LiAuTe [F$\bar{4}$3m] | r²SCAN+rVV10 | bulk modulus B: 62 GPa